First-principles data

Calculations on intact adsorbed ZrCl4 on non-crystalline SiO2 carrying 4.1 fluorine atoms per nm² of surface (at a coverage of 0.69/nm²) with r2SCAN on r2SCAN+rVV10 geometries (remark: one small patch, and a learned potential made the glass; the surface is metastable, as it has a lower form) yield an adsorbate-induced vacuum level shift relative to the adsorbate-free surface of 0.08 eV.
Calculations on intact adsorbed Si2Cl6 on silicon (100) surface (2×1) whose dimers each carry one hydrogen atom and one NH2 group, with all the groups on the same side of the row (at a coverage of 0.85/nm²) with r2SCAN on r2SCAN+rVV10 geometries yield an adsorbate-induced vacuum level shift relative to the adsorbate-free surface of 1.34 eV.
With r2SCAN on r2SCAN+rVV10 geometries, we obtain for the adsorbed product of the step O-Hf(NMe2)3* + H2O → O-Hf(NMe2)2(OH)* + HNMe2 (earlier: Hf(NMe2)4 binds at O-H and loses NMe2 as HNMe2) on a-HfO2 (6.7 OH/nm²) (at a coverage of 0.84/nm²) (remark: one small patch, and a learned potential made the glass; the product may have lower forms) an adsorbate-induced vacuum level shift relative to the adsorbate-free surface of -0.10 eV.
Calculations on intact adsorbed Si(OEt)4 on β-Si3N4 (0001) with surface densities of 6.0 nm⁻² for NH2 and 6.0 nm⁻² for NH (at a coverage of 0.67/nm²) with r2SCAN on r2SCAN+rVV10 geometries yield an adsorbate-induced vacuum level shift relative to the adsorbate-free surface of -0.11 eV.
Calculations on intact adsorbed acetic acid on ZnO(10-10) (wurtzite), fluorinated, 11.9 F per square nanometre (at a coverage of 0.75/nm²) with r2SCAN on r2SCAN+rVV10 geometries (remark: the surface is metastable, as it has a lower form) yield an adsorbate-induced vacuum level shift relative to the adsorbate-free surface of -0.57 eV.